Simulation summary

At the LAK on r2SCAN geometries level, a Zn atom (bonded to 4 O; 2.48 Å from the defect) at an O vacancy (charge +2; the missing O was bonded to 1 Ga and 2 Zn; nearest metals Zn at 2.2 Å, Ga at 2.3 Å, Zn at 2.5 Å, Zn at 3.1 Å and Ga at 3.7 Å) in low-density amorphous InGaZnO4 (5.53 g/cm³) (remark: such values missed their lab check; a learned potential made the glass) shows a quadrupole coupling C_Q of ⁶⁷Zn of -23.9 MHz.